Calculated properties

| compound | case | functional | remark | ΔP_min, lowest principal value of the transition-state elastic dipole tensor less the orientational average of the ground-state one (P > 0 for expansion) [eV] | middle principal value of the elastic dipole difference between the transition state and the orientational average of the ground state, positive for expansion [eV] | largest principal value of the saddle-point elastic dipole tensor relative to the orientationally averaged ground-state dipole tensor (positive for lattice expansion) [eV] |
|---|---|---|---|---|---|---|
| quartz-type germanium(IV) oxide | diffusion of interstitial Be, path: the lowest for long-range travel along one line, charge +2 | HSE06 | not checked against measurements | -1.1 | 0.3 | 1.8 |
| zinc-blende boron monoarsenide | diffusion of interstitial Mn, path: the lowest for long-range travel, charge 0 | r2SCAN | not checked against measurements | -2.4 | 3.2 | 13.9 |